Computed values

We ran WC on Pb4MgTe2SSe2 (I4mm) (remark: doubtful: it includes the strain energy of another functional's geometry) and found that its enthalpy of mixing ΔH_mix from the I4mm end members Pb4MgS3Se2 and Pb4MgTe3Se2 is 34.47 meV atom⁻¹.

When neutral titanium on the iridium site (Ti_Ir) in TiIr2In (P4/mmm, no. 123) (32-atom cell) is calculated with r2SCAN, the DOS near EF (about ±0.4 eV) is 0.480 states/eV per atom.

We ran SevenNet-l3i5 (machine-learned potential) on indium at the magnesium position (In_Mg) in Mg4CuGa (I422, no. 97) (1 in 16) and found that its substitution energy E_sub is 0.0 eV.

We ran rMGGAC on SrV3O7 (Pmmn, no. 59) and found that its maximum local spin moment is 1.041 μ_B.

We ran r2SCAN on Y7TaIr6Au2 (I4mm, no. 107) (close pair) and found that its DOS near EF (about ±0.4 eV) is 0.538 states/eV per atom and its pair association energy (negative favors association) is -0.690 eV.

When indium at the aluminum position (In_Al) in Pd2Au2Al (I4/mmm, no. 139) (1 in 5) is calculated with SOGGA, the DOS near EF (about ±0.4 eV) is 0.311 states/eV per atom.

We ran HSE06 on Ti4CoAl3 (Cm, no. 8) (remark: doubtful: it includes the strain energy of another functional's geometry) and found that its formation energy is -0.2 eV/atom.

When Mn3Si2 (R-3m) is calculated with PBEsol, the magnetic moment is 0.6 μB/atom.